| Crystal | Space group | System | Functional | Remark | Result |
|---|---|---|---|---|---|
| 4H-SiC | P63mc | Re on Si's site, 4H polytype, charge 0, spin 1/2, on the hexagonal site of Si, about Cs symmetry, nucleus: Si with 4 C at 1.88 to 1.89 Å, 3.13 Å from the atom with the most spin | r2SCAN on HSE06 geometries | a mean over unlike nuclei or directions | net spin within the atom's Voronoi cell 0.018 electrons |
| protonolysis reaction Sn(CH3)(OH)3(g) + H2O(g) → Sn(OH)4(g) + CH4(g) | - | - | ωB97X-D3(BJ) | - | r(Sn–O) for the bond formed in the first product 1.94 Å; Sn-O Mayer BO (bond formed, product 1) 1.00; Hirshfeld charge of Sn in the first product 0.82 e; new H–C bond length in the second product 1.10 Å; H-C Mayer BO (bond formed, product 2) 1.00 |
| ScF3(100) at its fivefold site | - | top Sc atom (originally bonded to 5 F) carrying 2 PEt3, 1.62 nm² slab cell | r2SCAN+rVV10 | a state may be metastable; includes a rearrangement of the surface | QTAIM charge of the Sc atom 2.13 e; total Bader charge of the ligands 0.36 e; outward relaxation of the Sc atom 1.27 Å; shortest bond distance from the Sc atom to the surface 2.04 Å; remaining surface coordination of the Sc atom, ligands excluded 5 |
| alpha-Al2O3 | - | (Cl_O–Y_Al) defect complex, charge 0, spin 1/2, about C1 symmetry, nucleus: O with 3 Al at 1.79 to 1.90 Å and 1 Y at 2.09 Å, 2.09 Å from the atom with the most spin | DD-PBE0 on HSE06 geometries | this charge is never the stable one | Fermi contact hyperfine coupling a_iso of ¹⁷O 0.77 MHz; axial component of the ¹⁷O hyperfine tensor, (A∥ − A_iso)/2 -4.42 MHz; electric quadrupole interaction constant eQV_zz/h of O-17 3.30 MHz; net spin within the atom's Voronoi cell 0.052 electrons |
| surface reaction Ti(N(CH3)2)Cl2(ads) → TiCl2(ads) + N(CH3)2(ads) on Ti5Si3(0001) with mixed Si/Ti termination | - | - | harmonic transition-state theory on RPBE//rev-vdW-DF2 | the program warned about an electronic state | decadic logarithm of the forward rate coefficient in s⁻¹ at 200 °C 6.9; decadic logarithm of the forward rate coefficient in s⁻¹ at 300 °C 7.9; decadic logarithm of the forward rate coefficient in s⁻¹ at 400 °C 8.6; log10(k_rev/s⁻¹) at 300 °C, per site at unit coverages 10.2 |
| CH3CH(CH3)NH2 on the Al-terminated (10-11) surface of Ni2Al3 | - | - | detailed balance with unit sticking on rev-vdW-DF2 | this method missed its lab check on binding energies | log10 of the rate constant for desorption in s⁻¹ at 200 °C 3.4; log10 of the rate constant for desorption in s⁻¹ at 300 °C 5.7; log10 of the rate constant for desorption in s⁻¹ at 400 °C 7.3 |
| Ga(OH)2(H2O)-PH2 + Cl2 reaction in water (Ga–P bond oxidation, cluster model of GaP) | - | 1 M etchant, +3 explicit H2O, multi-step oxidation | ωB97M-V/SMD//B3LYP-D4 | this method missed its lab check; includes the metal's uptake of water; the metal may hold too few waters | electronic energy of the intermediate relative to the separated reactants (with the bond whole and no new group other than water on the metal after the oxidant has split) -309.6 kJ/mol; electronic energy of the gallium–phosphorus bond cleavage transition state (TS2) referenced to the infinitely separated reactants -305.3 kJ/mol |
| Ir(C2H4)* → Ir* + C2H4* on Ir(111) with 5.8 preadsorbed N atoms per nm² | - | slab cell with a surface area of 1.03 nm² | r2SCAN+rVV10//rev-vdW-DF2 | the same calculation in rev-vdW-DF2 missed its lab check on clean surfaces' barriers; the surface itself rearranges; the clean surface was searched harder than the layer; only an estimate, as no saddle converged | transition-state destabilization relative to the clean surface, both energies referenced to the gas (positive = less stable) 1.60 eV |